Simulation summary

At the LDA level, Cr2NiPtN (P4/mmm) shows a density of states within about 0.4 eV of the Fermi level of 1.190 states/eV per atom, a spin polarisation near the Fermi level of 30.24 % and a largest spin moment on one atom of 1.768 μB.

At the MS0 level, Sc2SiTe (R3m) (using the Sc2GeTe cell parameters) shows a density of states within about 0.2 eV of the Fermi level of 0.195 states/eV per atom and a mean Fermi velocity of 4.288 10⁵ m/s.

At the GGA-PBEsol level, intermetallic Zr2Co2Au (Immm) shows a longitudinal speed of sound in a polycrystal of 4.686 km/s, a transverse speed of sound in a polycrystal of 2.086 km/s and an elastic Debye temperature of 278.5 K.

According to LDA, antifluorite Na2S (Fm-3m) (remark: without LO-TO splitting) has a highest zone-center phonon frequency of 221 cm⁻¹.

According to r²SCAN, CdMgSSe (R3m) (+1.5% biaxial strain in the (0001) plane, other dimensions held) (remark: without LO-TO splitting) has a highest zone-center phonon frequency of 353 cm⁻¹.

According to HSE, zirconium gold arsenide (Zr2AuAs4) (P-4m2) (remark: without LO-TO splitting) has a highest zone-center phonon frequency of 230 cm⁻¹.

At the GGA-PBEsol level, PbZn4SSe4 (I-4m2) (remark: doubtful) shows a mean electronic relative permittivity of 7.915 and a long-wavelength refractive index (mean over directions) of 2.813.

At the LDA level, Sc4O2SbTe (P-6m2) (remark: doubtful: it includes the strain energy of another functional's geometry) shows a formation energy of -2.05 eV per atom.

According to DD-r2SCANH, cadmoselite (cadmium selenide) (uniaxially strained by -0.75% along [11-20]) has a computed band gap of 1.65 eV. As measured, unstrained CdSe (P63mc) has a band gap of 1.8 eV (295 K).

At the r²SCAN level, Ba2CuO2F2 (I4/mmm) (+3.6% shear strain between [110] and [001]) shows a density of states within about 0.2 eV of the Fermi level of 0.105 states/eV per atom, an energy relative to the unstrained cell of 1.678 meV/atom and a shear stress of 0.935 GPa.

At the r²SCAN level, CrMg2O8S (Amm2) (remark: doubtful) shows a mean electron effective mass of 2.79 electron masses.

According to HSE, SrLaCo (Cmcm) has a density of states within about 0.2 eV of the Fermi level of 0.717 states/eV per atom.

At the r²SCAN level, Cu2O (Pn-3m) (+3% uniaxial strain along [110], other dimensions held) shows a computed smallest direct gap of 0.705 eV. Experimentally, unstrained Cu2O (cuprite, Pn-3m) has a band gap of 2.0 eV.

At the GGA-PBEsol level, copper iron iodide (Cu2FeI4) (I-42m) shows a formation energy of -0.26 eV per atom.

According to GGA-PBEsol, ordered Fe3Sn0.5Si0.5 (P4/mmm) has a computed band gap of 0.00 eV.

At the GGA-PBEsol level, ordered Cs0.5Rb0.5BiS2 (C2) (remark: without LO-TO splitting) shows a highest zone-center phonon frequency of 297 cm⁻¹.